DFT results

Compound  Symmetry  Theory  Total (electronic + ionic) dielectric constant
ordered AlSb$_{0.5}$As$_{0.5}$  I$\bar{4}$2d, No. 122  HSEsol  10.9
Cs2 Mn1 Sn1 Te4  Fddd, No. 70  r2SCAN+rVV10, with PBEsol+U's ε∞  9.9
Lu$_2$(CN$_2$)$_3$ (lutetium carbodiimide)  R$\bar{3}$c, No. 167  r2SCAN meta-GGA  8.4
Ga2 Mg1 N4 Sn1  Pmn2$_1$, No. 31  r2SCAN meta-GGA  10.0